amorphous ternary oxide containing gallium and zinc in a mole ratio of 1 to 5, O atom (of a hydroxyl; neighbours Zn at 1.97 Å (which has 4 O), Zn at 1.98 Å (4 O), Zn at 2.46 Å (5 O); H at 0.971 Å; 0.97 Å from the defect) at interstitial H (charge +1; as a hydroxyl; nearest metals Zn at 2.3 Å, Zn at 2.3 Å, Zn at 2.5 Å, Zn at 2.6 Å and Zn at 2.6 Å), broadening width 1 eV, energies corrected to reproduce the experimental peak in ZnO by LAK with a full core hole on r2SCAN geometries (remark: not checked against measurements; a learned potential made the glass) => O K-edge absorption intensity at the top of peak 1 of 2 (as a cross section) 1.35 Mb, peak absorption cross section at the oxygen K edge (2nd peak out of 2) 0.43 Mb